ordered Rb0.25K1.75O (space group #44) / PBEsol / electron effective mass 0.36 m₀
Ba2BiTaO6 (space group #148), uniaxially strained by -2.4% along [11-20] / PBEsol (remark: doubtful: the cells may differ in a second way, such as a distortion that only some of them made, so their differences needn't come from the stated change) / electron effective mass 0.47 m₀
CdHg3Zn4Te8 (space group P3m1) / r²SCAN / electron effective mass 0.05 m₀
Sn3GeO8 (space group C222) / SG4 / electron effective mass 0.23 m₀
indium(II) sulfide (InS) (space group #58), uniaxially strained by +1% along [001] / GLLB-SC / electron effective mass 0.53 m₀ [expt.: unstrained InS (orthorhombic, Pnnm): electron mass 0.4 m_e]
wurtzite zinc telluride, under biaxial strain of +3% in the (11-20) plane / AM05 / electron effective mass 0.07 m₀ [expt.: unstrained ZnTe (cubic, F-43m): electron mass 0.122 m_e]
Fr2AsOF5 (space group #107) / r²SCAN / electron effective mass 0.66 m₀
KBi2NbO6 (space group C2/m) / PBEsol (remark: doubtful) / electron effective mass 1.41 m₀